Simulation summary

formula	case	theory	remark	core-level C 1s binding-energy shift (relative to C bonded to 3 C and Hf in gaseous Hf(MeCp)2Me(OMe)) [eV]
α-cristobalite SiO2(101) with 4.9 single silanols per nm²	C atom (in C12H15HfS; bonded to 3 C and Hf; one of 2 alike) of the adsorbed product of the step O-Hf(MeCp)2(OMe)* + H2S → O-Hf(MeCp)2(SH)* + MeOH (earlier: Hf(MeCp)2Me(OMe) binds at O-H and loses Me as CH4), coverage 0.61 per nm²	HSE06 ΔSCF on r2SCAN+rVV10 geometries	not checked against measurements; the product may have lower forms	0.32